First-principles data

Crystal & Symmetry & Case & Method & Average Pb nearest-neighbor distance [angstrom] & Average Sn nearest-neighbor distance [angstrom] \\
\hline
monoclinic SnPbSTe & Pm, No. 6 & SL with (m, n) = (3, 3) & PBE & 2.809 & 2.725 \\